Task: estimate the PBEsol+DMFT result for the point defect v(N)^0 (site 1 of 3) in LaCoN3 [#12] (simulation box of 30 atoms).
Answer: maximum long-time d-shell magnetic moment in the paramagnetic phase 0.844 Bohr magnetons and instantaneous d-shell moment (maximum over sites) 1.583 Bohr magnetons